DFT results

hydroxylated anatase TiO2(001), with 4.7 terminal OH per nm², C atom (bonded to 3 H and C) of intact adsorbed Si(nPr)(OMe)3, coverage 0.78 per nm²
functional: r²SCAN+rVV10
remark: the real surface's full reconstruction is left out
length of the C–H bond: 1.09 Å
interatomic distance between bonded C atoms: 1.52 Å
z − z(top heavy atom of the adsorbate-free surface): 2.9 Å

pristine GaAs (110) facet, C atom (bonded to H and 2 C, and to Ga of the surface) of intact adsorbed Pt(MeCp)Me3, surface concentration Γ = 0.74 nm⁻²
functional: r²SCAN+rVV10
remark: partly dissociated, with a bond stretched by over 18%
length of the C–H bond: 1.09 Å
minimum C–C bond length: 1.43 Å
C-C bond length (max): 1.48 Å
d(C–Ga_surf): 2.15 Å
z − z(top heavy atom of the adsorbate-free surface): 1.4 Å